otherwise Br-passivated Si(001)-2×1 surface, reaction SiH2Cl2(g) → SiHCl2* + H* (dissociative adsorption) at the two atoms of one dimer (bare Si and bare Si), cell cross-section 2.36 nm² parallel to the surface / r²SCAN+rVV10 / length of the new Si-Si bond in the product: 2.36 Å / length of the new H-Si bond in the product: 1.49 Å